{"formula": "BeSiAs2", "sg": "Pmc21", "xc": "r2SCAN", "enthalpy of formation [eV per atom]": -0.28}
{"formula": "VAl4", "sg": "P21/m", "xc": "r2SCAN", "enthalpy of formation [eV per atom]": -0.24}
{"formula": "BiScS3", "sg": "No. 62", "xc": "r2SCAN+rVV10", "enthalpy of formation [eV per atom]": -1.32}
{"formula": "zinc germanium dinitride", "sg": "No. 115", "xc": "r2SCANh", "enthalpy of formation [eV per atom]": -0.30}
{"formula": "Ba4Fe4(PO4)(SO4)7", "sg": "No. 1", "xc": "r2SCAN+U", "enthalpy of formation [eV per atom]": -2.14}
{"formula": "Na2Sr3(O2)4", "sg": "No. 12", "xc": "HSE06", "enthalpy of formation [eV per atom]": -1.64}
{"formula": "BaSrO2", "sg": "No. 166", "xc": "r2SCAN+rVV10", "enthalpy of formation [eV per atom]": -2.92}
{"formula": "Ta2FeOsAl2", "sg": "No. 123", "xc": "r2SCAN", "enthalpy of formation [eV per atom]": -0.20}
{"formula": "BiInSe3", "sg": "No. 160", "xc": "r2SCAN+rVV10", "enthalpy of formation [eV per atom]": -0.55}
{"formula": "YSiBO5", "sg": "No. 14", "xc": "r2SCAN", "enthalpy of formation [eV per atom]": -3.24}
{"formula": "K4SnS4", "sg": "P-421c", "xc": "r2SCAN+rVV10", "enthalpy of formation [eV per atom]": -1.23}
{"formula": "TlHo2(AsO4)3", "sg": "No. 88", "xc": "r2SCAN+rVV10", "enthalpy of formation [eV per atom]": -2.21}
{"formula": "Li6Ca2Rh6As7", "sg": "P-6", "xc": "r2SCAN+rVV10", "enthalpy of formation [eV per atom]": -0.75}
{"formula": "SrAl2Si2C4", "sg": "No. 83", "xc": "r2SCANh", "enthalpy of formation [eV per atom]": -0.24}
{"formula": "nickel gallium oxide", "sg": "No. 91", "xc": "r2SCANh", "enthalpy of formation [eV per atom]": -1.98}
{"formula": "Al8SbP7", "sg": "No. 156", "xc": "HSE06", "enthalpy of formation [eV per atom]": -0.65}